{"formula": "SnF⁻ + OH channel of dissociative attachment to SnF(OH) in the gas phase", "xc": "r²SCAN-D4//ωB97X-D3(BJ)", "remark": "not checked against measurements", "thermochemical threshold energy at 0 K [eV]": 2.85}
{"formula": "appearance of Cl⁺ from gaseous PtCl(CO) under electron impact (co-products: Pt(CO) + 2 e⁻)", "xc": "B2GP-PLYP-D3(BJ)//ωB97X-D3(BJ)", "remark": "not checked against measurements", "thermochemical threshold energy at 0 K [eV]": 15.86}
{"formula": "gas-phase dissociative electron capture by [GeCl₄(py)] producing Cl⁻ and neutral [GeCl₃(py)]", "case": "py: pyridine", "xc": "PBE0-D3(BJ)//ωB97X-D3(BJ)", "remark": "not checked against measurements", "thermochemical threshold energy at 0 K [eV]": -0.28}
{"formula": "gas-phase dissociative ionization e⁻ + GeCl(OEt) → Ge(OEt)⁺ + Cl + 2 e⁻", "xc": "ωB97M-V//ωB97X-D3(BJ)", "remark": "not checked against measurements", "thermochemical threshold energy at 0 K [eV]": 10.64}
{"formula": "electron-induced ion-pair dissociation of gaseous GaH₂(AsH₃) into AsH₃⁺ and GaH₂⁻", "xc": "B2GP-PLYP-D3(BJ)//ωB97X-D3(BJ)", "remark": "not checked against measurements", "thermochemical threshold energy at 0 K [eV]": 8.97}
{"formula": "gas-phase dissociative electron attachment e⁻ + Si(OEt) → Si + OEt⁻", "xc": "r²SCAN-D4//ωB97X-D3(BJ)", "remark": "not checked against measurements", "thermochemical threshold energy at 0 K [eV]": 2.86}
{"formula": "gas-phase dissociative ionization e⁻ + Sn(NMe2) → Sn⁺ + NMe2 + 2 e⁻", "xc": "B2GP-PLYP-D3(BJ)//ωB97X-D3(BJ)", "remark": "not checked against measurements", "thermochemical threshold energy at 0 K [eV]": 9.67}
{"formula": "the gas-phase ion-pair formation e⁻ + AlH(OSiMe3) → Al(OSiMe3)⁺ + H⁻ + e⁻", "xc": "B2GP-PLYP-D3(BJ)//ωB97X-D3(BJ)", "remark": "not checked against measurements", "thermochemical threshold energy at 0 K [eV]": 9.35}
{"formula": "gas-phase ion-pair formation e⁻ + GeH2(OMe) → GeH2⁻ + OCH3⁺ (rearranged) + e⁻", "xc": "B2GP-PLYP-D3(BJ)//ωB97X-D3(BJ)", "remark": "not checked against measurements", "thermochemical threshold energy at 0 K [eV]": 8.85}
{"formula": "gas-phase dissociative ionization e⁻ + Si(OMe)2(OEt) → Si(OMe)(OEt)⁺ + OCH3 + 2 e⁻", "xc": "B2GP-PLYP-D3(BJ)//ωB97X-D3(BJ)", "remark": "not checked against measurements", "thermochemical threshold energy at 0 K [eV]": 11.17}
{"formula": "gas-phase DEA reaction BeBr₂ + e⁻ → BeBr⁻ + Br", "xc": "B2GP-PLYP-D3(BJ)//ωB97X-D3(BJ)", "remark": "not checked against measurements", "thermochemical threshold energy at 0 K [eV]": 3.58}
{"formula": "the gas-phase dissociative electron attachment e⁻ + SbOF → SbO + F⁻", "xc": "B2GP-PLYP-D3(BJ)//ωB97X-D3(BJ)", "remark": "not checked against measurements", "thermochemical threshold energy at 0 K [eV]": 1.26}
{"formula": "gas-phase EI fragmentation Ge(O)H + e⁻ → [GeH]⁺ + O + 2e⁻", "xc": "B2GP-PLYP-D3(BJ)//ωB97X-D3(BJ)", "remark": "not checked against measurements", "thermochemical threshold energy at 0 K [eV]": 12.19}
{"formula": "the gas-phase dissociative ionization e⁻ + AlCl2(hfac) → AlCl2 + hfac⁺ (rearranged) + 2 e⁻", "case": "hfac: hexafluoroacetylacetonato", "xc": "PBE0-D3(BJ)//ωB97X-D3(BJ)", "remark": "not checked against measurements", "thermochemical threshold energy at 0 K [eV]": 15.80}
{"formula": "electron-induced ion-pair dissociation of gaseous BH(NH₃) into NH₃⁺ and BH⁻", "xc": "r²SCAN-D4//ωB97X-D3(BJ)", "remark": "not checked against measurements; a ground state's spin is unsure", "thermochemical threshold energy at 0 K [eV]": 10.55}
{"formula": "gas-phase dissociative ionization e⁻ + Ta(O)Me2 → TaMe2⁺ + O + 2 e⁻", "xc": "B2GP-PLYP-D3(BJ)//ωB97X-D3(BJ)", "remark": "not checked against measurements", "thermochemical threshold energy at 0 K [eV]": 14.99}